DFT results

Ga dangling bond (backed by three N) with added Cl near the interface of SiO2 on the polar faces of GaN, 0.7 Å deep in GaN, interface 1, Ga-face (0001) GaN/SiO2
functional: HISS
remark: one site in one model; a metastable level in HSE06; a lower structure may be missing; the passivant also bonds to other atoms; the passivant doesn't stay bonded at the defect; the defect moves or rebonds away from this site; the same calculation in HSE06 missed its lab check
transition level above valence band of GaN (+2/+1): 0.71 eV

V_O near the Al2O3/GaN(0001) interface, amorphous Al2O3 on GaN(0001) (Ga face), interface no. 1, 3.6 Å from the interface into the Al2O3, site with 3 Al nearest neighbours
functional: HISS
remark: one site in one model; a lower structure may be missing; the same calculation in HSE06 missed its lab check
transition level above valence band of GaN (+2/0): 3.22 eV

interstitial H near the interface of pseudomorphic Al0.25Ga0.75N on GaN(0001), 2.7 Å into the GaN from interface 1, the Ga face, (0001), of GaN against Al0.25Ga0.75N, bonded to 1 N at charge +1, bonded to 3 Ga at charge -1
functional: HSE06 hybrid DFT
remark: one site in one model; one charge is only metastable; its depth differs with its charge; this method missed its lab check
transition level above valence band of GaN (+1/0): 3.73 eV
transition level below conduction band of GaN (+1/0): -0.52 eV
transition level above valence band of Al0.25Ga0.75N (+1/0): 3.97 eV
transition level below conduction band of Al0.25Ga0.75N (+1/0): -0.26 eV

near-interface V_N, Si3N4 on the polar faces of GaN, depth 6.0 Å in GaN, interface 2 = N-polar (000-1) GaN meeting Si3N4, 4 Ga nearest neighbours
functional: r2SCAN meta-GGA
remark: one site in one model; one charge is only metastable; the same calculation in HSE06 missed its lab check
transition level above valence band of GaN (+1/0): 2.42 eV
transition level above valence band of GaN (0/-1): 2.60 eV